DFT results

When the reaction Ta(CH3)3Cl2* + AlCl3* → Ta(CH3)3Cl* + AlCl4* on the Al-terminated Al3Ta(110) surface is calculated with rev-vdW-DF2 (remark: the barrier may be too low, as DFT didn't follow the whole path), the length of the breaking Ta-Cl bond in the transition state is 3.30 Å, the length of the forming Cl-Al bond in the transition state is 3.00 Å, the rigid-slab imaginary frequency at the first-order saddle point, given as a positive number is 39 1/cm, the total net Bader charge of the adsorbed species in the TS geometry is -1.94 e and the ZPVE correction to the forward barrier height is -0.02 eV.